{"compound": "Al3PAsSb", "space_group": "Cm", "method": "PET-OMAD-S+D3(BJ) (machine-learned potential)", "ΔHf [eV/atom]": -0.3}
{"compound": "rutile vanadium dioxide(100) surface", "system": "4.6 Å film", "method": "LDA", "remark": "doubtful", "work function φ [eV]": 5.6, "experiment": "VO2 (P21/c): work function = 4.81 eV"}